At the r2SCAN level, the (100) surface of MgHg2Se3 in Imm2 shows a specific surface energy of 0.30 J m-2.
At the r²SCAN+rVV10 level, a (001)-oriented surface of InTeS in #4 shows a specific surface energy of 0.15 J m-2.
According to r2SCAN, the (100) surface of BaZnSn3 in I4mm has a specific surface energy of 0.41 J m-2.
At the r2SCAN level, a (0001)-oriented surface of HfZrN in #156 shows a specific surface energy of 2.12 J m-2.